DFT results

Compound, Space group, Case, Theory, Remark, Result
hexagonal NaBaPdH3, P6_3/mmc, "(10-10) surface plane, outermost layer a half-occupied layer of Na, subsurface 2 H, from the bulk band edges", r2SCAN, -, EA 1.10 eV
monoclinic silver indium tungstate, P2/c, antisite Ag on the In sublattice (AgIn), HSE06, further charges may be stable, transition level ε(-/2-) measured from the VBM 1.13 eV; transition level ε(-/2-) measured down from the CBM 2.39 eV
cubic BZO, -, "(210) surface plane, outermost layer BaO, subsurface ZrO2, from the bulk band edges", HSE06, -, ionisation energy 5.17 eV
rutile titania, -, vacancy–H defect pair (V_Ti–H_i), HSE06, sensitive to the host's soft mode; the host may rearrange around v_Ti–H_i(+1), net magnetic moment of the defect with charge +1 2 μ_B
orthorhombic Sr2Si, Pnma, "La on Sr's site, site 4c at 0.15 0.25 0.58, in the growth that favours it most", r2SCAN with HSE06 band edges, further charges may be stable, defect formation energy E^f for a mid-gap Fermi level -0.21 eV
orthorhombic Ag2SnSe2S, Cmc2_1, "substitutional N on the Se site (NSe), Δμ at the growth limit of lowest defect ΔHf", r2SCAN+rVV10 with HSE06 band edges, further charges may be stable, defect formation energy at the valence band maximum (q = 0) 3.68 eV; defect formation energy at the valence band maximum (q = -1) 4.22 eV
zinc-blende CdTe, F-43m, Ag on Cd's site next to P on Te's site, r2SCAN, -, Eb for (Ag_Cd-P_Te)[2-] from Ag_Cd[-] + P_Te[-] (> 0 is attractive) -0.50 eV
orthorhombic Ba2InGaO5, Imma, substitutional K on the Ba site (KBa), r2SCAN with HSE06 band edges, further charges may be stable, number of singly occupied orbitals in the 0 charge state 1; number of singly occupied orbitals in the -1 charge state 0.00